DFT results

Task: estimate the ωB97X-D3(BJ) result for the vapor-phase ligand metathesis of ZnCl2 with SiH(CH3)3 giving ZnHCl and SiCl(CH3)3.
Answer: Zn-Cl distance (reacting bond in the first reactant) 2.08 Å, Zn-Cl Mayer bond order (reacting bond in the first reactant) 1.10, Hirshfeld charge on the Zn in the first reactant 0.56 e, Si-H distance (reacting bond in the second reactant) 1.49 Å, Si-H Mayer bond order (reacting bond in the second reactant) 0.94 and Hirshfeld charge on the Si in the second reactant 0.36 e

Task: estimate the ωB97X-D3(BJ) result for the product complex for the gas-phase ligand-exchange reaction Al(C2H5)Cl2 + Zn(C2H5)2 → Al(C2H5)2Cl + Zn(C2H5)Cl (S = 0).
Answer: Zn-Cl distance (bond that the reaction forms) 2.33 Å and Zn-Cl Mayer bond order (bond that the reaction forms) 0.57

Task: estimate the ωB97X-D3(BJ) result for the product complex for the gas-phase ligand-exchange reaction SiCl3CH2CH3 + Zn(C2H5)2 → SiCl2(CH2CH3)2 + Zn(C2H5)Cl (S = 0).
Answer: Zn-Cl distance (bond that the reaction forms) 2.14 Å and Zn-Cl Mayer bond order (bond that the reaction forms) 0.95